Computed values

Formula & Symmetry & Case & Method & Remark & Result & measured \\
\hline
C$_3$I$_3$N$_3$ & R$\bar{3}$c & - & rVV10 & - & polycrystalline shear modulus in the Voigt-Reuss-Hill approximation 8.57 GPa; Hill-averaged Young's modulus 22.11 GPa; VRH Poisson's ratio 0.290 & - \\
Sc2NiAg & P4/mmm & - & SevenNet-0 (machine-learned potential) & - & polycrystalline shear modulus in the Voigt-Reuss-Hill approximation 20.77 GPa; Hill-averaged Young's modulus 57.54 GPa; elastic constant C$_{11}$ 113.5 GPa; elastic constant C$_{12}$ 66.47 GPa; elastic constant C$_{13}$ 71.88 GPa; elastic constant C$_{33}$ 105.1 GPa & - \\
NiCoAs & Pnma & - & MACE-MPA-0 (machine-learned potential) & - & polycrystalline shear modulus in the Voigt-Reuss-Hill approximation 34.80 GPa; Hill-averaged Young's modulus 98.12 GPa; energy difference ΔE with respect to the P$\bar{6}$2m phase -41.06 meV/atom; VRH Poisson's ratio 0.410; polycrystalline longitudinal sound velocity 5.133 km/s; speed of sound (shear waves, polycrystal) 2.007 km/s & - \\
TlPd$_7$ & Fm$\bar{3}$m & - & GFN1-xTB (tight binding) & - & polycrystalline shear modulus in the Voigt-Reuss-Hill approximation 21.85 GPa; Hill-averaged Young's modulus 61.96 GPa; elastic constant C$_{11}$ 141.8 GPa; elastic constant C$_{12}$ 117.5 GPa; elastic constant C$_{44}$ 32.37 GPa; VRH Poisson's ratio 0.418 & - \\
SnLi$_2$S$_2$Se & Cmc2$_1$ & - & PET-OMAD-S+D3(BJ) (machine-learned potential) & - & polycrystalline shear modulus in the Voigt-Reuss-Hill approximation 13.50 GPa; Hill-averaged Young's modulus 35.90 GPa; VRH Poisson's ratio 0.329; polycrystalline longitudinal sound velocity 3.886 km/s; speed of sound (shear waves, polycrystal) 1.960 km/s; θ$_D$ from the mean sound velocity 234.6 K & - \\
Tl$_2$TeCl$_4$I$_2$ & I4/m & - & vdW-DF3-opt1 & - & polycrystalline shear modulus in the Voigt-Reuss-Hill approximation 8.32 GPa; Hill-averaged Young's modulus 21.78 GPa; elastic constant C$_{11}$ 32.07 GPa; elastic constant C$_{12}$ 6.77 GPa; elastic constant C$_{13}$ 14.47 GPa & - \\
Zn$_2$BeCaS$_4$ & I$\bar{4}$2m & - & PET-OMat-S (machine-learned potential) & - & polycrystalline shear modulus in the Voigt-Reuss-Hill approximation 19.54 GPa; Hill-averaged Young's modulus 52.85 GPa; elastic constant C$_{11}$ 101.2 GPa; elastic constant C$_{12}$ 53.91 GPa; elastic constant C$_{13}$ 53.12 GPa; elastic constant C$_{33}$ 55.44 GPa & - \\
Mo$_5$W$_4$Nb & P4/mmm & - & PBEsol & - & polycrystalline shear modulus in the Voigt-Reuss-Hill approximation 139.4 GPa; Hill-averaged Young's modulus 360.3 GPa; elastic constant C$_{11}$ 518.0 GPa; elastic constant C$_{12}$ 167.6 GPa; elastic constant C$_{13}$ 179.1 GPa; elastic constant C$_{33}$ 513.8 GPa & - \\
cadmium(II) sulfide & P4$_2$/mnm & - & GAM & - & polycrystalline shear modulus in the Voigt-Reuss-Hill approximation 14.71 GPa; Hill-averaged Young's modulus 39.77 GPa; elastic constant C$_{11}$ 57.12 GPa; elastic constant C$_{12}$ 34.01 GPa; elastic constant C$_{13}$ 36.45 GPa & CdS (P63mc): Young's modulus 42 GPa; CdS (hexagonal, P63mc): shear modulus 15 GPa (293 K, polycrystal average from single-crystal data) \\
NiWTiSi$_3$ & Amm2 & - & MACE-MPA-0 (machine-learned potential) & doubtful: it relaxed to a cell whose proportions differ from the given one's by over 8% & polycrystalline shear modulus in the Voigt-Reuss-Hill approximation 71.49 GPa; Hill-averaged Young's modulus 184.1 GPa; VRH Poisson's ratio 0.288; polycrystalline longitudinal sound velocity 5.614 km/s; speed of sound (shear waves, polycrystal) 3.064 km/s; θ$_D$ from the mean sound velocity 426.0 K & - \\
CoHfLiGe & F$\bar{4}$3m & with the lattice vectors of LiHfIrGe & r2SCAN & - & polycrystalline shear modulus in the Voigt-Reuss-Hill approximation 54.95 GPa; Hill-averaged Young's modulus 135.7 GPa; elastic constant C$_{11}$ 143.8 GPa; elastic constant C$_{12}$ 55.86 GPa; elastic constant C$_{44}$ 63.80 GPa & - \\
NiPtCo6 & P4/nmm & - & EAM (force field) & - & polycrystalline shear modulus in the Voigt-Reuss-Hill approximation 59.15 GPa; Hill-averaged Young's modulus 160.2 GPa; elastic constant C$_{11}$ 223.0 GPa; elastic constant C$_{12}$ 161.4 GPa; elastic constant C$_{13}$ 164.9 GPa; elastic constant C$_{33}$ 220.5 GPa & - \\
Cs2CaClI3 & Immm & - & r2SCAN & - & polycrystalline shear modulus in the Voigt-Reuss-Hill approximation 6.22 GPa; Hill-averaged Young's modulus 16.32 GPa; VRH Poisson's ratio 0.311; polycrystalline longitudinal sound velocity 2.486 km/s; speed of sound (shear waves, polycrystal) 1.302 km/s & - \\
Al$_2$ZnSiN$_4$ & I$\bar{4}$2m & with the lattice vectors of ZnAl$_2$GeN$_4$ & optPBE-vdW & - & polycrystalline shear modulus in the Voigt-Reuss-Hill approximation 116.3 GPa; Hill-averaged Young's modulus 278.8 GPa; elastic constant C$_{11}$ 249.2 GPa; elastic constant C$_{12}$ 103.2 GPa; elastic constant C$_{13}$ 106.6 GPa & - \\
Ni$_9$Pd$_2$Co & P4/mmm & - & EAM (force field) & - & polycrystalline shear modulus in the Voigt-Reuss-Hill approximation 67.40 GPa; Hill-averaged Young's modulus 178.2 GPa; elastic constant C$_{11}$ 220.0 GPa; elastic constant C$_{12}$ 142.4 GPa; elastic constant C$_{13}$ 140.8 GPa; elastic constant C$_{33}$ 210.5 GPa & - \\
Ga3Ge2 & R-3m & - & MACE-MPA-0 (machine-learned potential) & doubtful: it relaxed to a cell whose proportions differ from the given one's by over 8% & polycrystalline shear modulus in the Voigt-Reuss-Hill approximation 11.14 GPa; Hill-averaged Young's modulus 30.64 GPa; elastic constant C$_{11}$ 65.85 GPa; elastic constant C$_{12}$ 31.31 GPa; elastic constant C$_{13}$ 38.05 GPa; elastic constant C$_{33}$ 38.84 GPa & - \\
VTi$_4$Ge$_3$ & I4/mcm & - & PET-OMAD-S (machine-learned potential) & - & polycrystalline shear modulus in the Voigt-Reuss-Hill approximation 68.73 GPa; Hill-averaged Young's modulus 177.3 GPa; elastic constant C$_{11}$ 268.8 GPa; elastic constant C$_{12}$ 102.5 GPa; elastic constant C$_{13}$ 68.97 GPa; elastic constant C$_{33}$ 252.0 GPa & - \\
cubic perovskite sodium tantalum oxide & - & - & PBEsol & - & polycrystalline shear modulus in the Voigt-Reuss-Hill approximation 116.5 GPa; Hill-averaged Young's modulus 294.2 GPa; elastic constant C$_{11}$ 471.8 GPa; elastic constant C$_{12}$ 73.77 GPa; elastic constant C$_{44}$ 80.15 GPa & - \\
CuLi$_4$Br$_5$ & R3m & - & PET-MAD-S 1.6 (machine-learned potential) & - & polycrystalline shear modulus in the Voigt-Reuss-Hill approximation 7.53 GPa; Hill-averaged Young's modulus 20.55 GPa; elastic constant C$_{11}$ 39.37 GPa; elastic constant C$_{12}$ 21.37 GPa; elastic constant C$_{13}$ 16.41 GPa; elastic constant C$_{33}$ 39.61 GPa & - \\
CoTaSc & P4/nbm & - & MACE-MPA-0 (machine-learned potential) & - & polycrystalline shear modulus in the Voigt-Reuss-Hill approximation 37.04 GPa; Hill-averaged Young's modulus 101.3 GPa; elastic constant C$_{11}$ 196.2 GPa; elastic constant C$_{12}$ 116.1 GPa; elastic constant C$_{13}$ 94.21 GPa; elastic constant C$_{33}$ 162.6 GPa & - \\
Ga$_4$GeSb$_2$Se & I$\bar{4}$2m & - & PET-MAD-S 1.6 (machine-learned potential) & - & polycrystalline shear modulus in the Voigt-Reuss-Hill approximation 29.48 GPa; Hill-averaged Young's modulus 74.31 GPa; elastic constant C$_{11}$ 78.00 GPa; elastic constant C$_{12}$ 38.73 GPa; elastic constant C$_{13}$ 37.57 GPa; elastic constant C$_{33}$ 81.42 GPa & - \\
Ag$_3$NiBa$_2$Si$_2$ & P3m1 & - & MACE-MPA-0 (machine-learned potential) & - & polycrystalline shear modulus in the Voigt-Reuss-Hill approximation 19.86 GPa; Hill-averaged Young's modulus 52.55 GPa; elastic constant C$_{11}$ 97.82 GPa; elastic constant C$_{12}$ 50.80 GPa; elastic constant C$_{13}$ 26.55 GPa; elastic constant C$_{33}$ 63.23 GPa & - \\
Mn$_3$VTa$_2$ & P6$_3$/mmc & - & MACE-MPA-0 (machine-learned potential) & - & polycrystalline shear modulus in the Voigt-Reuss-Hill approximation 58.40 GPa; Hill-averaged Young's modulus 161.0 GPa; elastic constant C$_{11}$ 332.4 GPa; elastic constant C$_{12}$ 178.5 GPa; elastic constant C$_{13}$ 172.6 GPa; elastic constant C$_{33}$ 284.9 GPa & - \\
Hg$_2$Cd$_2$SSe$_3$ & P3m1 & - & r2SCAN & - & polycrystalline shear modulus in the Voigt-Reuss-Hill approximation 14.10 GPa; Hill-averaged Young's modulus 38.83 GPa; elastic constant C$_{11}$ 72.43 GPa; elastic constant C$_{12}$ 45.96 GPa; elastic constant C$_{13}$ 37.90 GPa; elastic constant C$_{33}$ 83.48 GPa & - \\
1T-PtS2 & P-3m1 & - & rev-vdW-DF2 & - & polycrystalline shear modulus in the Voigt-Reuss-Hill approximation 39.60 GPa; Hill-averaged Young's modulus 94.82 GPa; elastic constant C$_{11}$ 209.9 GPa; elastic constant C$_{12}$ 62.67 GPa; elastic constant C$_{13}$ 29.38 GPa & - \\
GeTe2 & Pa-3 & - & r2SCAN & - & polycrystalline shear modulus in the Voigt-Reuss-Hill approximation 9.11 GPa; Hill-averaged Young's modulus 25.25 GPa; elastic constant C$_{11}$ 50.58 GPa; elastic constant C$_{12}$ 30.11 GPa; elastic constant C$_{44}$ 8.43 GPa; VRH Poisson's ratio 0.386 & - \\
InYF$_6$ & R$\bar{3}$ & - & PET-MAD-S 1.6 (machine-learned potential) & - & polycrystalline shear modulus in the Voigt-Reuss-Hill approximation 16.11 GPa; Hill-averaged Young's modulus 32.99 GPa; elastic constant C$_{11}$ 30.10 GPa; elastic constant C$_{12}$ -12.50 GPa; elastic constant C$_{13}$ 13.17 GPa; elastic constant C$_{33}$ 46.72 GPa & - \\
AgAlKFrCl$_6$ & F$\bar{4}$3m & - & PBEsol & - & polycrystalline shear modulus in the Voigt-Reuss-Hill approximation 11.61 GPa; Hill-averaged Young's modulus 31.29 GPa; elastic constant C$_{11}$ 49.77 GPa; elastic constant C$_{12}$ 26.31 GPa; elastic constant C$_{44}$ 11.53 GPa & - \\
GaCd$_2$LiS$_4$ & I$\bar{4}$2m & - & MACE-MPA-0+D3(BJ) (machine-learned potential) & - & polycrystalline shear modulus in the Voigt-Reuss-Hill approximation 18.49 GPa; Hill-averaged Young's modulus 49.49 GPa; elastic constant C$_{11}$ 66.05 GPa; elastic constant C$_{12}$ 41.30 GPa; elastic constant C$_{13}$ 45.16 GPa; elastic constant C$_{33}$ 63.47 GPa & - \\
CoLa$_2$CaO$_6$ & R$\bar{3}$ & - & MACE-MPA-0 (machine-learned potential) & - & polycrystalline shear modulus in the Voigt-Reuss-Hill approximation 30.49 GPa; Hill-averaged Young's modulus 83.78 GPa; elastic constant C$_{11}$ 173.2 GPa; elastic constant C$_{12}$ 89.10 GPa; elastic constant C$_{13}$ 72.01 GPa; elastic constant C$_{33}$ 183.7 GPa & - \\
KLuTe4 & P4/nbm & - & r2SCAN & - & polycrystalline shear modulus in the Voigt-Reuss-Hill approximation 18.31 GPa; Hill-averaged Young's modulus 45.62 GPa; elastic constant C$_{11}$ 66.60 GPa; elastic constant C$_{12}$ 44.90 GPa; elastic constant C$_{13}$ 9.59 GPa & - \\
uranium arsenide & P6$_3$/mmc & - & MACE-MPA-0 (machine-learned potential) & - & polycrystalline shear modulus in the Voigt-Reuss-Hill approximation 11.93 GPa; Hill-averaged Young's modulus 33.82 GPa; energy difference ΔE with respect to the Pm$\bar{3}$m phase 297.9 meV/atom; VRH Poisson's ratio 0.417 & - \\